orthorhombic LuPd2Cu (Pnma) / r²SCAN / density: 11.20 g/cm³ / ΔE vs. competing phases: 106 meV/atom / cohesive energy E_c: 4.75 eV/atom / N(E_F): 0.32 per eV per atom
orthorhombic TmAl (Cmcm) / r2SCAN+rVV10 / density: 7.07 g/cm³ / ΔE vs. competing phases: 35 meV/atom / N(E_F): 0.62 per eV per atom; vs expt.: TmAl (phase not stated): density = 7.215 g/cm³ (X-ray density)
orthorhombic Sc3Ni2Ga9 (Immm) / r²SCAN / density: 6.54 g/cm³ / ΔE vs. competing phases: 29 meV/atom / cohesive energy E_c: 3.89 eV/atom / N(E_F): 0.34 per eV per atom
V3C (Cmcm) / r²SCAN / density: 6.38 g/cm³ / ΔE vs. competing phases: 29 meV/atom / cohesive energy E_c: 5.81 eV/atom / N(E_F): 0.46 per eV per atom
LuY7Pd40Sn8 (I4/mmm), no spin / r²SCAN / density: 9.93 g/cm³ / cohesive energy E_c: 4.70 eV/atom / N(E_F): 0.16 per eV per atom
orthorhombic SrAg2SiSe4 (I222) / r2SCAN+rVV10 / density: 5.47 g/cm³ / ΔE vs. competing phases: -2 meV/atom / cohesive energy E_c: 3.85 eV/atom
V2Mo2O11 (R-3m) / r2SCAN+U / density: 3.70 g/cm³ / ΔE vs. competing phases: 106 meV/atom
stannite-type Cu2HgGeTe4 / r2SCAN+rVV10 / density: 6.71 g/cm³ / ΔE vs. competing phases: 1 meV/atom / cohesive energy E_c: 3.01 eV/atom; vs expt.: density = 6.743 g/cm³ (tetragonal, calculated from X-ray cell)
CrB-type NbB (Cmcm) / r²SCAN / density: 7.54 g/cm³ / ΔE vs. competing phases: -49 meV/atom / cohesive energy E_c: 7.16 eV/atom / N(E_F): 0.23 per eV per atom; vs expt.: density = 7.6 g/cm³ (orthorhombic, calculated from the unit cell)
orthorhombic PdCu24Al7 (Imm2) / r²SCAN / density: 7.81 g/cm³ / ΔE vs. competing phases: 24 meV/atom / cohesive energy E_c: 4.02 eV/atom / N(E_F): 0.29 per eV per atom
AuBe5-type HfNi5 / r²SCAN / density: 10.81 g/cm³ / ΔE vs. competing phases: 19 meV/atom / cohesive energy E_c: 5.25 eV/atom / N(E_F): 0.71 per eV per atom
orthorhombic SiAs2 (Pbam) / r2SCAN+rVV10 / density: 4.23 g/cm³ / ΔE vs. competing phases: -29 meV/atom / cohesive energy E_c: 3.75 eV/atom; vs expt.: density = 4.3 g/cm³
Ba7PdTa16O48 (C2), no spin / B3LYP / density: 6.78 g/cm³
triclinic V40C17 (P-1), spin-restricted / r²SCAN / density: 6.23 g/cm³ / cohesive energy E_c: 6.01 eV/atom / N(E_F): 0.453 per eV per atom
trigonal BaLa2Te3 (P-3m1) / r2SCAN+rVV10 / density: 6.07 g/cm³ / ΔE vs. competing phases: 15 meV/atom / cohesive energy E_c: 4.95 eV/atom / N(E_F): 0.47 per eV per atom
orthorhombic Mg2AuAl (Cmcm) / r²SCAN / density: 6.12 g/cm³ / cohesive energy E_c: 2.98 eV/atom / N(E_F): 0.29 per eV per atom
orthorhombic TiTaSi (Fddd) / revTPSS / density: 9.14 g/cm³ / N(E_F): 0.69 per eV per atom
Nb4As3 (Cmcm) / r²SCAN / density: 8.08 g/cm³ / ΔE vs. competing phases: 24 meV/atom / cohesive energy E_c: 5.61 eV/atom / N(E_F): 0.50 per eV per atom
hexagonal LaPt2Al3 (P6/mmm) / r²SCAN / density: 9.09 g/cm³ / ΔE vs. competing phases: 76 meV/atom / cohesive energy E_c: 5.39 eV/atom / N(E_F): 0.49 per eV per atom
orthorhombic La8Ir24Al15Ge (Cmm2) / r²SCAN / density: 12.25 g/cm³ / ΔE vs. competing phases: 48 meV/atom / cohesive energy E_c: 6.32 eV/atom / N(E_F): 0.54 per eV per atom
tetragonal ZrPd6Au (P4/mmm) / GGA-PBEsol / density: 12.49 g/cm³ / ΔE vs. competing phases: 1 meV/atom / N(E_F): 0.63 per eV per atom
cubic FeTeSe (P213) / r²SCAN / density: 6.55 g/cm³ / ΔE vs. competing phases: 136 meV/atom / cohesive energy E_c: 3.29 eV/atom
KCuSn3 (I4mm), no spin / r2SCAN+rVV10 / density: 5.91 g/cm³ / cohesive energy E_c: 3.25 eV/atom / N(E_F): 0.319 per eV per atom
K2BaMnV2O8 (P-3m1) / r2SCAN+U / density: 4.00 g/cm³ / ΔE vs. competing phases: -25 meV/atom
IrSiTe (Pbca) / r²SCAN / density: 10.04 g/cm³ / ΔE vs. competing phases: -37 meV/atom / cohesive energy E_c: 5.24 eV/atom
tetragonal CsGaTe2 (I-42d), spin-restricted / r²SCAN / density: 4.74 g/cm³ / cohesive energy E_c: 2.86 eV/atom
Co4Ir (I4/m) / r²SCAN / density: 12.06 g/cm³ / cohesive energy E_c: 5.16 eV/atom / N(E_F): 0.69 per eV per atom
orthorhombic Er3Sb2Se (Immm) / r²SCAN / density: 8.48 g/cm³ / ΔE vs. competing phases: 0 meV/atom / N(E_F): 0.27 per eV per atom
monoclinic ordered Hg0.5Zn0.5O (C2/c) / r²SCAN / density: 8.77 g/cm³ / ΔE vs. competing phases: 55 meV/atom / cohesive energy E_c: 2.87 eV/atom
monoclinic Sc6Cu2O (P21/c) / r²SCAN / density: 4.19 g/cm³ / ΔE vs. competing phases: 20 meV/atom / cohesive energy E_c: 4.74 eV/atom / N(E_F): 0.13 per eV per atom
rhombohedral Lu2AsTe (R-3m) / r2SCAN+rVV10 / density: 9.28 g/cm³ / ΔE vs. competing phases: 26 meV/atom / cohesive energy E_c: 5.27 eV/atom / N(E_F): 0.34 per eV per atom
orthorhombic Tm2ZnS4 (Pnma) / r²SCAN / density: 5.47 g/cm³ / ΔE vs. competing phases: 10 meV/atom; vs expt.: density = 5.42 g/cm³ (olivine type, calculated from X-ray cell)